r²SCAN run on La₂PdPtSn₄ (Pm) finished: C46 = 5.4 GPa